r2SCAN+D3(BJ) gives C6H9BF3NO (P21/c) a bulk modulus of 16 GPa.
PET-OMat-S+D3(BJ) (machine-learned potential) gives ScCuV2O7 (C2, no. 5) a bulk modulus of 96 GPa.
PBEsol predicts that PdPt5B2 (Immm, no. 71) has a bulk modulus of 254 GPa.
PBEsol gives WCo5 (Cmmm, no. 65) a bulk modulus of 263 GPa.